Simulation summary

rev-vdW-DF2 predicts that the reaction Ta(CH3)Br4* → TaBr4* + CH3* on Al-terminated Al3Ta(110) (remark: this method missed its lab check) has an activation barrier from the adsorbed reactant of 0.30 eV.
rev-vdW-DF2 gives the reaction CHNH* → CH* + NH* on Co/Si-terminated CoSi2(110) (remark: this method missed its lab check) an activation barrier from the adsorbed reactant of 0.96 eV.